DFT results

| formula | space group | case | method | remark | result |
|---|---|---|---|---|---|
| bilayer of a-HfO2 on top of a-InGaZnO4 | - | O atom (bonded to 1 Zn at 2.01 Å, 1 In at 2.06 Å and 2 Hf at 2.23 to 2.58 Å; 0.5 Å into the amorphous InGaZnO4 from the interface) in a stack | r²SCAN ΔSCF on HSE06 geometries | atoms' shifts narrowly missed their lab check; one small model of the interface | O 1s binding energy shift relative to the average inside the amorphous InGaZnO4 -0.68 eV |
| SrAg5 | P6/mmm | - | RPBE + Boltzmann transport | the same calculation in r2SCAN missed its lab check | phonon-limited electrical resistivity along a at 295 K 11.7 μΩ-cm; electrical resistivity due to phonon scattering at 295 K, current along c 4.90 μΩ-cm; average electrical resistivity over crystal directions at 295 K, phonon scattering only 7.99 μΩ-cm |
| Mo3Si | Pm-3n | isolated 0.67 nm thick (100) slab, 5 atomic layers, both faces Mo/Si-terminated, 300 K, current along the more conductive in-plane <100> axis | PBEsol on rescaled r²SCAN geometries | not checked against measurements | conductance per unit width in the ballistic limit (Fermi energy shifted by -0.2 eV) 7.17 G₀/nm; conductance per unit width in the ballistic limit (Fermi energy shifted by -0.1 eV) 9.64 G₀/nm; conductance per unit width in the ballistic limit (Fermi energy shifted by +0.1 eV) 8.07 G₀/nm; conductance per unit width in the ballistic limit (Fermi energy shifted by +0.2 eV) 8.31 G₀/nm |
| Rh_i in amorphous SiO2 | - | charge +1, Fermi level at mid-gap, mean over cells' lowest sites | PBEsol on r²SCAN geometries | not checked against measurements; a learned potential made the glass | formation energy with μ_Rh = E(bulk Rh) 4.72 eV; solution energy with a gas-phase Rh atom as reference -1.95 eV |
| α-quartz SiO2 | P3221 | (P_Si + O_i) complex, in its lowest form at each charge | HSE06 | not checked against measurements | acceptor ionization energy (1−/0) 3.12 eV; d(ET − EV)/dp, 0/-1 level 67 meV/GPa; pressure dependence of the (0/-1) level depth below EC, d(EC − ET)/dP 38 meV/GPa |
| aqueous [TeO2(HO2)(OH)3]²⁻ | - | octahedral, singlet, ligand bound by 1 O, protonated at O; ligand, in any protonation state: peroxide | B3LYP-D4/C-PCM with no outer waters | - | d(Te–O_ligand) 2.110 Å; shortest bond length from Te to oxo 1.875 Å; longest bond length from Te to oxo 1.883 Å; minimum Te–OH bond distance 2.019 Å; d_max(Te–OH) 2.038 Å |
| rutile SnO2 | P42/mnm | Si_Sn center, charge 0 | r2SCAN | - | O Bader charge averaged over 4 atoms located 1.8 Å from the center of the defect -1.39 e; O Bader charge averaged over 2 atoms located 1.9 Å from the center of the defect -1.38 e; Sn Bader charge averaged over 2 atoms located 3.1 Å from the center of the defect 2.56 e; Sn Bader charge averaged over 4 atoms located 3.6 Å from the center of the defect 2.56 e; O Bader charge averaged over 2 atoms located 3.6 Å from the center of the defect -1.28 e; Q_O (Bader, single atom at r = 3.7 Å from the defect centre) -1.28 e |
| clean TiN (100) facet | - | SiH2I2 adsorbed on a full inhibitor layer of aniline (bound by aniline → C6H6N* + ½ H2; 4.5 per nm²), less one molecule per cell,, 1.78 nm² cell | transition-state theory on optB88-vdW//r²SCAN+rVV10 | not checked against measurements; with estimated vibrations | Arrhenius activation energy of molecular desorption at 400 °C 0.79 eV; lg(k_des/s⁻¹), molecular desorption, T = 250 °C 9.1; lg(k_des/s⁻¹), molecular desorption, T = 400 °C 10.8; lg(k_des/s⁻¹), molecular desorption, T = 550 °C 11.9 |
| amorphous In-Zn oxide (In:Zn = 2:1) | - | In atom (bonded to 5 O; 2.83 Å from the defect) at interstitial H (charge -1; as H on metal; nearest metals Zn at 1.7 Å, In at 2.0 Å, Zn at 2.7 Å, In at 2.8 Å and In at 3.2 Å) | r2SCAN | not checked against measurements; a learned potential made the glass; usually not the lowest form at this charge; without the cell's charged background, about 0.2 eV higher per unit of positive charge; with the core hole its sign may differ | In 1s XPS binding energy shift (initial-state approximation) referenced to the mean of all In sites in the defect-free film -0.01 eV; initial-state In 1s core-level shift (CLS) from the same atom's binding energy in the pristine structure 0.09 eV |
| a-In–Ga–Zn–O with cation ratio In:Ga:Zn = 2:1:1 | - | O atom (bonded to 1 In, 1 Ga and 1 Zn at 1.83 to 2.12 Å), defect-free, quenched sample 5 | r2SCAN | such values missed their lab check; a learned potential made the glass | ¹⁷O NMR quadrupolar coupling parameter C_Q 4.18 MHz; EFG asymmetry parameter η 0.30 |
| gas-phase reaction ZrCl4(OMe2) → ZrCl4 + Me2O | - | - | a collision-limit estimate on r²SCAN-D4//PBE0-D3(BJ) | not checked against measurements | log10 of the upper-bound first-order rate constant (s⁻¹) in the high-pressure limit at 200 °C 10.4; log10 of the upper-bound first-order rate constant (s⁻¹) in the high-pressure limit at 300 °C 11.6; log10 of the upper-bound first-order rate constant (s⁻¹) in the high-pressure limit at 400 °C 12.5 |
| SiH3SiH2 on F/Ir(111) at an F precoverage of 11.6 atoms/nm² | - | 1.03 nm² cell | rev-vdW-DF2 | a bond is so stretched that an adsorbate may be little more than its pieces | minimum adsorbate–surface Si–Ir distance 2.37 Å; minimum adsorbate–surface H–Ir distance 1.64 Å; longest Si-H bond length in the adsorbate 1.65 Å; intra-adsorbate Si–Si bond length 2.34 Å |
| O3 adsorbed on θ-TaN(0001), with a full layer of NH in the places of the next N | - | coverage 1.12 per nm², reacted: split into O (on Ta) and O2H (with H from the surface, on Ta), 1 O-O bond opened | vdW-DF2 | not checked against measurements; an idealized termination; other products may be lower | reactive adsorption energy from the gas (negative if exothermic) -6.25 eV |
| amorphous InGaZnO4 | - | In atom (bonded to 6 O; 2.59 Å from the defect) at interstitial H (charge +1; as a hydroxyl; nearest metals Zn at 2.2 Å, In at 2.6 Å, Ga at 2.7 Å, In at 2.8 Å and Ga at 2.9 Å) | LAK on r²SCAN geometries | such values missed their lab check, which had only other elements; a learned potential made the glass | ¹¹⁵In NMR quadrupolar coupling parameter C_Q -248 MHz |
| CoWP | Pnma | r2SCAN structure, axes b < a < c | r²SCAN with spin–orbit coupling + Boltzmann transport with a constant mean free path | not checked against measurements | orbital MR (B ⊥ I, Bλ = 100 T nm, three-axis average) 1.7 %; orbital MR (B ⊥ I, Bλ = 1000 T nm, three-axis average) 49 %; relative resistivity change from orbital motion in a longitudinal magnetic field, averaged over three axes at Bℓ = 100 T nm 0.50 %; relative resistivity change from orbital motion in a longitudinal magnetic field, averaged over three axes at Bℓ = 1000 T nm 10 % |
| bare Ru(0001) | - | surface Ru atom (bonded to 9 Ru, and to Cl and Si of the adsorbate; level with the adsorbate-free surface's top heavy atom) beside reacted SiHCl3 (split into Cl2Si (on Ru), H (on Ru) and Cl (on Ru)), coverage 0.99 per nm² | r²SCAN ΔSCF on r²SCAN+rVV10 geometries | its lab check passed, but had no case like this; other products may be lower | Ru 3d5/2 core-level binding energy relative to EF (calibrated against one experimental peak) 279.77 eV; Ru 3d5/2 binding energy shift relative to the substrate peak -0.23 eV; initial-state Ru 3d5/2 chemical shift referenced to the substrate signal -0.18 eV; relaxation contribution to the Ru 3d5/2 chemical shift with respect to the substrate peak -0.05 eV |
| Ni3Si | Pm-3m | bound B–vacancy pair, with the vacancy on the Ni site, | r²SCAN+rVV10 on rescaled r²SCAN geometries | not checked against measurements | log10 of the vacancy-to-host-atom ratio at which half of the boron is trapped at 100 °C -24.2; log10 of the vacancy-to-host-atom ratio at which half of the boron is trapped at 400 °C -14.2; log10 of the vacancy-to-host-atom ratio at which half of the boron is trapped at 800 °C -9.6 |
| aqueous-phase scission of the silicon–oxygen bond in Si(OSiH3)2(OH)-OSiH3 (a molecular model for SiO2) by NH3 | - | 3 further explicit waters, etchant at 1 mol/L, an alternative to the lowest path found, associative path | ωB97M-V/SMD//B3LYP-D4 | this method missed its lab check | ΔG‡(25 °C, largest rise from reactants or any earlier minimum) 121.6 kJ/mol |
| Ni4Sc3Ge4 | Immm | r2SCAN structure, axes a < b < c | r2SCAN | - | vF (Fermi-surface average) 3.34 ×10⁵ m/s |
| layered hexagonal phase of AlN with a boron cation fraction of 16.7%, constrained to stay flat | - | clamped to the wurtzite phase's (0001) plane at +3% biaxial strain, one quasi-random Al40B8N48 cell | r²SCAN+rVV10 | not checked against measurements | energy above the wurtzite film 253.6 meV per formula unit |
| clean molybdenum (110) surface | - | reaction Hf(NEtMe)4 → C12H31HfN4* + H* (by C-H scission; Hf(NEtMe)4 = tetrakis(ethylmethylamido)hafnium), 1.12 nm² cell, gas at 10 Pa | transition-state theory on r²SCAN+rVV10 | this method missed its lab check on sticking probabilities; crowded by its periodic images | log10 of the net turnover frequency in s⁻¹ at 150 °C, neglecting competing reactions 4.1; log10 of the net turnover frequency in s⁻¹ at 250 °C, neglecting competing reactions 4.1; log10 of the net turnover frequency in s⁻¹ at 350 °C, neglecting competing reactions 4.0; log10 of the net turnover frequency in s⁻¹ at 450 °C, neglecting competing reactions 4.0 |
| the aqueous cleavage of the Si-C bond of SiF3-CH3 (a cluster model of a low-k organosilicate) by two HF | - | 3 further explicit waters, etchant at 1 mol/L, its parts already together, associative path | ωB97M-V/SMD//B3LYP-D4 | this method missed its lab check | electronic energy change on forming the reactant complex from the isolated reactants -18.6 kJ/mol; ΔEel(separated reactants → TS1, Si–F formation + H transfer) -9.0 kJ/mol; electronic energy change on forming the intermediate adduct from the isolated reactants -27.2 kJ/mol; electronic energy of the second transition state relative to the separated reactants (Si-F forms, Si-C breaks and H transfer) 85.0 kJ/mol; electronic energy of the product complex relative to the isolated reactants -141.6 kJ/mol |
| breaking of the Si–O bond in the SiO2 model compound Si(OSiH3)(OH)2-OSiH3 by the HO2⁻ ion (its O–O bond remaining unbroken) under aqueous conditions | - | 3 further explicit waters, etchant at 1 mol/L, associative path | ωB97M-V/SMD//B3LYP-D4 | this method missed its lab check | Gibbs free energy of the reactant complex relative to the separated reactants at 25 °C -16.6 kJ/mol; G(TS1) − G(separated reactants) for Si–O formation at 25 °C 28.1 kJ/mol; ΔG of the adduct intermediate with respect to the separate reactants at 25 °C -0.8 kJ/mol; relative free energy of TS2 at 25 °C (Si-O cleavage, separated reactants taken as zero) 49.3 kJ/mol; Gibbs free energy change from the separated reactants to the product complex at 25 °C 10.1 kJ/mol |
| H interstitial at the SiO2/Si0.5Ge0.5(001) interface (Si0.5Ge0.5 strained to Si) | - | 0.4 Å into the amorphous SiO2 from interface 1, bonded to 1 Si at charge +1, bonded to 1 Si at charge -1 | TASK | one site in one model; includes a wider rearrangement of the stack; the same calculation in HSE06 missed its lab check | E(+1/-1) − EV, with EV of Si0.5Ge0.5 0.36 eV |
| B1-phase GaN with Ca occupying 8.33% and Si occupying 8.33% of cation sites | - | stress-free, one quasi-random Ga40Ca4Si4N48 cell | r²SCAN+rVV10 | - | cell volume per cation 19.35 Å3 |
| single magnesium adatom on a bare MgO(100) surface | - | - | transition-state theory on HSE06//r²SCAN+rVV10 with r²SCAN+rVV10's prefactor | the same calculation in r2SCAN+rVV10 missed its lab check on barriers | surface-diffusion hop rate per path, lowest-barrier direction, 25 °C 8.5e+09 s⁻¹; surface-diffusion hop rate per path, lowest-barrier direction, 100 °C 4.2e+10 s⁻¹; surface-diffusion hop rate per path, lowest-barrier direction, 250 °C 2.6e+11 s⁻¹; surface-diffusion hop rate per path, lowest-barrier direction, 400 °C 7.2e+11 s⁻¹ |
| otherwise Cl-saturated Si(001)(2×1) containing rebonded SB steps | - | reaction Br* + H* → HBr(g) (recombinative desorption) at two neighbouring rebonded atoms at a step's foot (Si-Br and Si-H), 4.73 nm² cell | rev-vdW-DF2//r²SCAN+rVV10 | not checked against measurements | overall reaction energy, products separated 3.14 eV; surface reaction energy excluding product desorption 2.55 eV; desorption energy of the gas-phase product 0.60 eV |
| elementary step CH3CH2CH2CH* → CH3CH2CH2C* + H* over the silicon-terminated (021) facet of C49-phase TiSi2 (axis convention a < c < b) | - | - | RPBE//rev-vdW-DF2 | - | forward barrier Ea,fwd, referenced to the adsorbed reactant 0.82 eV |
| isolated Ru atom on free-standing monolayer 1H-MoS2 stretched biaxially by 6%, with two closest-spaced S vacancies on opposite faces | - | - | rev-vdW-DF2 on r²SCAN+rVV10 geometries | not checked against measurements; assumes that the spin changes freely; leaving the opening costs more | Eb for penetration through the sheet, from the landing site 0.51 eV; activation energy for penetration of the sheet from its lowest-energy site 0.69 eV |
| amorphous HfO2 film surface with an areal OH density of 6.7/nm² | - | reaction O-H* + Ru(EtCp)2 → O-Ru(EtCp)* + EtCpH (Ru(EtCp)2 = bis(ethylcyclopentadienyl)ruthenium), 1.19 nm² cell | HSE06-D3(BJ)//r²SCAN+rVV10 | r2SCAN+rVV10 missed its lab check on barriers; crowded by its periodic images; one patch of a glass that a learned potential made | barrier height measured from the adsorbed state 2.37 eV |
| bare Cu(111) | - | ordered monolayer of the carboxylic acid C11H5F17O2 (R-COOH → RCOO* + ½ H2, R = 1H,1H,2H,2H-perfluorodecyl), 3.64 molecules per nm², 2 per cell | rev-vdW-DF2 | this kind of calculation missed its lab check | monolayer thickness (top atom of the uncoated surface to top atom of the molecules, excluding H) 15.4 Å |
| corundum (Al2O3) | - | Mo_i center, in its lowest form at each charge | HSE06 | not checked against measurements | P_min (q = 0), lowest principal value of the elastic dipole tensor Pij (P > 0 for expansion) 28.7 eV; middle principal value of the elastic dipole tensor Pij at q = 0 (positive = expands the crystal) 28.7 eV; largest eigenvalue of the defect force-dipole tensor at charge 0 (positive when the defect expands the lattice) 28.8 eV |